Simulation summary

According to r2SCAN, a two-dimensional (2D) nanosheet of BiSb₃O₂S₄ (remark: doubtful) has an electron affinity of 3.54 eV.
At the LDA level, the (11-20) surface of CsICl2 (R-3m) (12.0 Å film) shows an ionization energy of 5.92 eV.